Computed values

KTaO<sub>3</sub>/CaSnO<sub>3</sub> heterostructure, pseudomorphic on KTaO<sub>3</sub>(001) | a dielectric-dependent hybrid with spin–orbit coupling | valence-band offset (KTaO<sub>3</sub> minus CaSnO<sub>3</sub>): 0.617 eV | calculated E<sub>g</sub>(KTaO<sub>3</sub>): 3.775 eV | calculated E<sub>g</sub>(CaSnO<sub>3</sub>): 4.827 eV
In<sub>0.25</sub>Al<sub>0.3125</sub>Ga<sub>0.4375</sub>N/Al<sub>x</sub>Ga<sub>1−x</sub>N (x = 0.5) heterostructure, pseudomorphic on GaN(0001) | HSE06 with spin–orbit coupling (remark: this method failed a lab check: barrier for holes) | valence-band offset (In<sub>0.25</sub>Al<sub>0.3125</sub>Ga<sub>0.4375</sub>N minus Al<sub>0.5</sub>Ga<sub>0.5</sub>N): 0.318 eV
Al<sub>x</sub>Ga<sub>1−x</sub>N (x = 0.8125)/AlN heterostructure, pseudomorphic on In<sub>0.0625</sub>Al<sub>0.9375</sub>N(10−10) | HSE06 with spin–orbit coupling (remark: this method failed a lab check: barrier for holes) | valence-band offset (Al<sub>0.8125</sub>Ga<sub>0.1875</sub>N minus AlN): 0.173 eV
Ba<sub>x</sub>Sr<sub>1−x</sub>HfO<sub>3</sub> (x = 0.5)/LaGa<sub>x</sub>Sc<sub>1−x</sub>O<sub>3</sub> (x = 0.25) heterostructure, pseudomorphic on Ba<sub>0.5</sub>Sr<sub>0.5</sub>HfO<sub>3</sub>(001) | a dielectric-dependent hybrid with spin–orbit coupling | valence-band offset (Ba<sub>0.5</sub>Sr<sub>0.5</sub>HfO<sub>3</sub> minus LaGa<sub>0.25</sub>Sc<sub>0.75</sub>O<sub>3</sub>): -0.470 eV | calculated E<sub>g</sub>(Ba<sub>0.5</sub>Sr<sub>0.5</sub>HfO<sub>3</sub>): 6.000 eV | calculated E<sub>g</sub>(LaGa<sub>0.25</sub>Sc<sub>0.75</sub>O<sub>3</sub>): 6.218 eV
SrZr<sub>x</sub>Ti<sub>1−x</sub>O<sub>3</sub> (x = 0.25)/Ba<sub>x</sub>Pb<sub>1−x</sub>HfO<sub>3</sub> (x = 0.5) heterostructure, pseudomorphic on PrScO<sub>3</sub>(001) | a dielectric-dependent hybrid with spin–orbit coupling | valence-band offset (SrZr<sub>0.25</sub>Ti<sub>0.75</sub>O<sub>3</sub> minus Ba<sub>0.5</sub>Pb<sub>0.5</sub>HfO<sub>3</sub>): -0.427 eV | calculated E<sub>g</sub>(SrZr<sub>0.25</sub>Ti<sub>0.75</sub>O<sub>3</sub>): 3.661 eV | calculated E<sub>g</sub>(Ba<sub>0.5</sub>Pb<sub>0.5</sub>HfO<sub>3</sub>): 3.961 eV
Si<sub>1−x</sub>Ge<sub>x</sub> (x = 0.90625)/MgS heterostructure, pseudomorphic on Ge(110) | HSE06 with spin–orbit coupling | valence-band offset (Si<sub>0.09375</sub>Ge<sub>0.90625</sub> minus MgS): 3.308 eV | calculated E<sub>g</sub>(Si<sub>0.09375</sub>Ge<sub>0.90625</sub>): 0.749 eV | calculated E<sub>g</sub>(MgS): 4.534 eV
ZnO/Mg0.3125Zn0.6875O on ZnO(0001) | HSE06 with spin–orbit coupling (remark: this method failed a lab check: barrier for holes) | valence-band offset (ZnO minus Mg<sub>0.3125</sub>Zn<sub>0.6875</sub>O): 0.281 eV
KTaO<sub>3</sub>/KNbO<sub>3</sub> heterostructure, pseudomorphic on CaSnO<sub>3</sub>(001) | a dielectric-dependent hybrid with spin–orbit coupling | valence-band offset (KTaO<sub>3</sub> minus KNbO<sub>3</sub>): -0.205 eV | calculated E<sub>g</sub>(KTaO<sub>3</sub>): 3.811 eV | calculated E<sub>g</sub>(KNbO<sub>3</sub>): 2.936 eV
Ca<sub>0.5</sub>Pb<sub>0.5</sub>Zr<sub>0.5</sub>Sn<sub>0.5</sub>O<sub>3</sub>/Ba<sub>x</sub>Pb<sub>1−x</sub>TiO<sub>3</sub> (x = 0.5) heterostructure, pseudomorphic on NdScO<sub>3</sub>(001) | a dielectric-dependent hybrid with spin–orbit coupling | valence-band offset (Ca<sub>0.5</sub>Pb<sub>0.5</sub>Zr<sub>0.5</sub>Sn<sub>0.5</sub>O<sub>3</sub> minus Ba<sub>0.5</sub>Pb<sub>0.5</sub>TiO<sub>3</sub>): 0.137 eV | calculated E<sub>g</sub>(Ca<sub>0.5</sub>Pb<sub>0.5</sub>Zr<sub>0.5</sub>Sn<sub>0.5</sub>O<sub>3</sub>): 4.412 eV | calculated E<sub>g</sub>(Ba<sub>0.5</sub>Pb<sub>0.5</sub>TiO<sub>3</sub>): 2.615 eV
β-(Al<sub>x</sub>Ga<sub>1−x</sub>)<sub>2</sub>O<sub>3</sub> (x = 0.25)/β-AlGaO<sub>3</sub> heterostructure, pseudomorphic on β-Al<sub>0.25</sub>Ga<sub>1.75</sub>O<sub>3</sub>(010) | a dielectric-dependent hybrid with spin–orbit coupling (remark: this method failed a lab check: barrier for holes) | valence-band offset (β-Al<sub>0.5</sub>Ga<sub>1.5</sub>O<sub>3</sub> minus β-AlGaO<sub>3</sub>): 0.073 eV
Ba<sub>0.5</sub>Pb<sub>0.5</sub>Hf<sub>0.25</sub>Sn<sub>0.75</sub>O<sub>3</sub>/BiSc<sub>x</sub>Lu<sub>1−x</sub>O<sub>3</sub> (x = 0.75) heterostructure, pseudomorphic on BiSc<sub>0.75</sub>Lu<sub>0.25</sub>O<sub>3</sub>(001) | a dielectric-dependent hybrid with spin–orbit coupling | valence-band offset (Ba<sub>0.5</sub>Pb<sub>0.5</sub>Hf<sub>0.25</sub>Sn<sub>0.75</sub>O<sub>3</sub> minus BiSc<sub>0.75</sub>Lu<sub>0.25</sub>O<sub>3</sub>): -0.624 eV | calculated E<sub>g</sub>(Ba<sub>0.5</sub>Pb<sub>0.5</sub>Hf<sub>0.25</sub>Sn<sub>0.75</sub>O<sub>3</sub>): 4.290 eV | calculated E<sub>g</sub>(BiSc<sub>0.75</sub>Lu<sub>0.25</sub>O<sub>3</sub>): 3.523 eV
β-Al<sub>1.5</sub>In<sub>0.25</sub>Ga<sub>0.25</sub>O<sub>3</sub>/β-Al<sub>x</sub>In<sub>1−x</sub>GaO<sub>3</sub> (x = 0.5) heterostructure, pseudomorphic on β-Ga<sub>2</sub>O<sub>3</sub>(010) | a dielectric-dependent hybrid with spin–orbit coupling (remark: this method failed a lab check: barrier for holes) | valence-band offset (β-Al<sub>1.5</sub>In<sub>0.25</sub>Ga<sub>0.25</sub>O<sub>3</sub> minus β-Al<sub>0.5</sub>In<sub>0.5</sub>GaO<sub>3</sub>): -0.402 eV
La<sub>x</sub>Bi<sub>1−x</sub>GaO<sub>3</sub> (x = 0.5)/PbTiO<sub>3</sub> heterostructure, pseudomorphic on La<sub>0.5</sub>Bi<sub>0.5</sub>GaO<sub>3</sub>(001) | a dielectric-dependent hybrid with spin–orbit coupling | valence-band offset (La<sub>0.5</sub>Bi<sub>0.5</sub>GaO<sub>3</sub> minus PbTiO<sub>3</sub>): -0.573 eV | calculated E<sub>g</sub>(La<sub>0.5</sub>Bi<sub>0.5</sub>GaO<sub>3</sub>): 4.082 eV | calculated E<sub>g</sub>(PbTiO<sub>3</sub>): 2.363 eV
β-Al<sub>x</sub>In<sub>1−x</sub>GaO<sub>3</sub> (x = 0.75)/β-AlIn<sub>x</sub>Ga<sub>1−x</sub>O<sub>3</sub> (x = 0.5) heterostructure, pseudomorphic on β-Al<sub>0.75</sub>In<sub>0.25</sub>GaO<sub>3</sub>(001) | a dielectric-dependent hybrid with spin–orbit coupling (remark: this method failed a lab check: barrier for holes) | valence-band offset (β-Al<sub>0.75</sub>In<sub>0.25</sub>GaO<sub>3</sub> minus β-AlIn<sub>0.5</sub>Ga<sub>0.5</sub>O<sub>3</sub>): -0.085 eV
β-Al0.5Ga1.5O3/β-AlGaO3 on β-Al0.5Ga1.5O3(010) | a dielectric-dependent hybrid with spin–orbit coupling (remark: this method failed a lab check: barrier for holes) | valence-band offset (β-Al<sub>0.5</sub>Ga<sub>1.5</sub>O<sub>3</sub> minus β-AlGaO<sub>3</sub>): 0.061 eV
BiScO<sub>3</sub>/PbTiO<sub>3</sub> heterostructure, pseudomorphic on PbTiO<sub>3</sub>(001) | a dielectric-dependent hybrid with spin–orbit coupling | valence-band offset (BiScO<sub>3</sub> minus PbTiO<sub>3</sub>): -0.007 eV | calculated E<sub>g</sub>(BiScO<sub>3</sub>): 3.612 eV | calculated E<sub>g</sub>(PbTiO<sub>3</sub>): 2.467 eV
KNbO<sub>3</sub>/SrSnO<sub>3</sub> heterostructure, pseudomorphic on KNbO<sub>3</sub>(001) | a dielectric-dependent hybrid with spin–orbit coupling | valence-band offset (KNbO<sub>3</sub> minus SrSnO<sub>3</sub>): 0.671 eV | calculated E<sub>g</sub>(KNbO<sub>3</sub>): 2.889 eV | calculated E<sub>g</sub>(SrSnO<sub>3</sub>): 4.494 eV
In0.125Al0.3125Ga0.5625N/GaN on GaN(0001) | HSE06 with spin–orbit coupling (remark: this method failed a lab check: barrier for holes) | valence-band offset (In<sub>0.125</sub>Al<sub>0.3125</sub>Ga<sub>0.5625</sub>N minus GaN): -0.011 eV
BaTiO<sub>3</sub>/Ba<sub>x</sub>Ca<sub>1−x</sub>HfO<sub>3</sub> (x = 0.5) heterostructure, pseudomorphic on Ba<sub>0.5</sub>Ca<sub>0.5</sub>HfO<sub>3</sub>(001) | a dielectric-dependent hybrid with spin–orbit coupling | valence-band offset (BaTiO<sub>3</sub> minus Ba<sub>0.5</sub>Ca<sub>0.5</sub>HfO<sub>3</sub>): 0.804 eV | calculated E<sub>g</sub>(BaTiO<sub>3</sub>): 3.048 eV | calculated E<sub>g</sub>(Ba<sub>0.5</sub>Ca<sub>0.5</sub>HfO<sub>3</sub>): 6.051 eV
β-Ga<sub>2</sub>O<sub>3</sub>/β-Al<sub>x</sub>In<sub>1−x</sub>GaO<sub>3</sub> (x = 0.75) heterostructure, pseudomorphic on β-Ga<sub>2</sub>O<sub>3</sub>(001) | a dielectric-dependent hybrid with spin–orbit coupling (remark: this method failed a lab check: barrier for holes) | valence-band offset (β-Ga<sub>2</sub>O<sub>3</sub> minus β-Al<sub>0.75</sub>In<sub>0.25</sub>GaO<sub>3</sub>): 0.013 eV
GaAs<sub>1−x</sub>Sb<sub>x</sub> (x = 0.5)/CdS heterostructure, pseudomorphic on InP(110) | HSE06 with spin–orbit coupling | valence-band offset (GaAs<sub>0.5</sub>Sb<sub>0.5</sub> minus CdS): 1.798 eV | calculated E<sub>g</sub>(GaAs<sub>0.5</sub>Sb<sub>0.5</sub>): 0.726 eV | calculated E<sub>g</sub>(CdS): 2.087 eV
SrSnO<sub>3</sub>/SrHfO<sub>3</sub> heterostructure, pseudomorphic on LaInO<sub>3</sub>(001) | a dielectric-dependent hybrid with spin–orbit coupling | valence-band offset (SrSnO<sub>3</sub> minus SrHfO<sub>3</sub>): -0.081 eV | calculated E<sub>g</sub>(SrSnO<sub>3</sub>): 3.935 eV | calculated E<sub>g</sub>(SrHfO<sub>3</sub>): 6.386 eV
K<sub>x</sub>Ag<sub>1−x</sub>NbO<sub>3</sub> (x = 0.5)/Ba<sub>0.5</sub>Sr<sub>0.5</sub>Sn<sub>0.25</sub>Ti<sub>0.75</sub>O<sub>3</sub> heterostructure, pseudomorphic on Ba<sub>0.5</sub>Sr<sub>0.5</sub>Sn<sub>0.25</sub>Ti<sub>0.75</sub>O<sub>3</sub>(001) | a dielectric-dependent hybrid with spin–orbit coupling | valence-band offset (K<sub>0.5</sub>Ag<sub>0.5</sub>NbO<sub>3</sub> minus Ba<sub>0.5</sub>Sr<sub>0.5</sub>Sn<sub>0.25</sub>Ti<sub>0.75</sub>O<sub>3</sub>): 0.315 eV | calculated E<sub>g</sub>(K<sub>0.5</sub>Ag<sub>0.5</sub>NbO<sub>3</sub>): 2.712 eV | calculated E<sub>g</sub>(Ba<sub>0.5</sub>Sr<sub>0.5</sub>Sn<sub>0.25</sub>Ti<sub>0.75</sub>O<sub>3</sub>): 3.589 eV
La<sub>0.5</sub>Y<sub>0.5</sub>Sc<sub>0.75</sub>In<sub>0.25</sub>O<sub>3</sub>/La<sub>0.5</sub>Y<sub>0.5</sub>Al<sub>0.5</sub>Sc<sub>0.5</sub>O<sub>3</sub> heterostructure, pseudomorphic on SrTiO<sub>3</sub>(001) | a dielectric-dependent hybrid with spin–orbit coupling | valence-band offset (La<sub>0.5</sub>Y<sub>0.5</sub>Sc<sub>0.75</sub>In<sub>0.25</sub>O<sub>3</sub> minus La<sub>0.5</sub>Y<sub>0.5</sub>Al<sub>0.5</sub>Sc<sub>0.5</sub>O<sub>3</sub>): 0.212 eV | calculated E<sub>g</sub>(La<sub>0.5</sub>Y<sub>0.5</sub>Sc<sub>0.75</sub>In<sub>0.25</sub>O<sub>3</sub>): 6.597 eV | calculated E<sub>g</sub>(La<sub>0.5</sub>Y<sub>0.5</sub>Al<sub>0.5</sub>Sc<sub>0.5</sub>O<sub>3</sub>): 6.673 eV
LaScO<sub>3</sub>/SrZr<sub>x</sub>Sn<sub>1−x</sub>O<sub>3</sub> (x = 0.25) heterostructure, pseudomorphic on LaScO<sub>3</sub>(001) | a dielectric-dependent hybrid with spin–orbit coupling | valence-band offset (LaScO<sub>3</sub> minus SrZr<sub>0.25</sub>Sn<sub>0.75</sub>O<sub>3</sub>): 0.584 eV | calculated E<sub>g</sub>(LaScO<sub>3</sub>): 6.168 eV | calculated E<sub>g</sub>(SrZr<sub>0.25</sub>Sn<sub>0.75</sub>O<sub>3</sub>): 5.356 eV
GaSb/MgS0.5Te0.5 on GaSb(110) | HSE06 with spin–orbit coupling | valence-band offset (GaSb minus MgS<sub>0.5</sub>Te<sub>0.5</sub>): 1.671 eV | calculated E<sub>g</sub>(GaSb): 0.593 eV | calculated E<sub>g</sub>(MgS<sub>0.5</sub>Te<sub>0.5</sub>): 2.733 eV
Ba<sub>0.5</sub>Sr<sub>0.5</sub>Zr<sub>0.25</sub>Hf<sub>0.75</sub>O<sub>3</sub>/SrHfO<sub>3</sub> heterostructure, pseudomorphic on Ba<sub>0.5</sub>Sr<sub>0.5</sub>Zr<sub>0.25</sub>Hf<sub>0.75</sub>O<sub>3</sub>(001) | a dielectric-dependent hybrid with spin–orbit coupling | valence-band offset (Ba<sub>0.5</sub>Sr<sub>0.5</sub>Zr<sub>0.25</sub>Hf<sub>0.75</sub>O<sub>3</sub> minus SrHfO<sub>3</sub>): 0.058 eV | calculated E<sub>g</sub>(Ba<sub>0.5</sub>Sr<sub>0.5</sub>Zr<sub>0.25</sub>Hf<sub>0.75</sub>O<sub>3</sub>): 5.857 eV | calculated E<sub>g</sub>(SrHfO<sub>3</sub>): 6.368 eV
SrZr<sub>x</sub>Ti<sub>1−x</sub>O<sub>3</sub> (x = 0.75)/PbZrO<sub>3</sub> heterostructure, pseudomorphic on PbZrO<sub>3</sub>(001) | a dielectric-dependent hybrid with spin–orbit coupling | valence-band offset (SrZr<sub>0.75</sub>Ti<sub>0.25</sub>O<sub>3</sub> minus PbZrO<sub>3</sub>): -0.970 eV | calculated E<sub>g</sub>(SrZr<sub>0.75</sub>Ti<sub>0.25</sub>O<sub>3</sub>): 4.610 eV | calculated E<sub>g</sub>(PbZrO<sub>3</sub>): 3.495 eV
Mg<sub>x</sub>Zn<sub>1−x</sub>O (x = 0.0625)/Mg<sub>x</sub>Zn<sub>1−x</sub>O (x = 0.375) heterostructure, pseudomorphic on ZnO(0001) | HSE06 with spin–orbit coupling (remark: this method failed a lab check: barrier for holes) | valence-band offset (Mg<sub>0.0625</sub>Zn<sub>0.9375</sub>O minus Mg<sub>0.375</sub>Zn<sub>0.625</sub>O): 0.308 eV
LaAlO<sub>3</sub>/LaGaO<sub>3</sub> heterostructure, pseudomorphic on LaAlO<sub>3</sub>(001) | a dielectric-dependent hybrid with spin–orbit coupling | valence-band offset (LaAlO<sub>3</sub> minus LaGaO<sub>3</sub>): -0.139 eV | calculated E<sub>g</sub>(LaAlO<sub>3</sub>): 5.680 eV | calculated E<sub>g</sub>(LaGaO<sub>3</sub>): 5.348 eV
GaAs<sub>1−x</sub>Sb<sub>x</sub> (x = 0.625)/Ge<sub>1−x</sub>Sn<sub>x</sub> (x = 0.03125) heterostructure, pseudomorphic on GaAs<sub>0.6875</sub>Sb<sub>0.3125</sub>(110) | HSE06 with spin–orbit coupling | valence-band offset (GaAs<sub>0.375</sub>Sb<sub>0.625</sub> minus Ge<sub>0.96875</sub>Sn<sub>0.03125</sub>): -0.059 eV | calculated E<sub>g</sub>(GaAs<sub>0.375</sub>Sb<sub>0.625</sub>): 0.701 eV | calculated E<sub>g</sub>(Ge<sub>0.96875</sub>Sn<sub>0.03125</sub>): 0.137 eV
β-Al1.5Ga0.5O3/β-Al0.25Ga1.75O3 on β-Al0.25Ga1.75O3(010) | a dielectric-dependent hybrid with spin–orbit coupling (remark: this method failed a lab check: barrier for holes) | valence-band offset (β-Al<sub>1.5</sub>Ga<sub>0.5</sub>O<sub>3</sub> minus β-Al<sub>0.25</sub>Ga<sub>1.75</sub>O<sub>3</sub>): -0.178 eV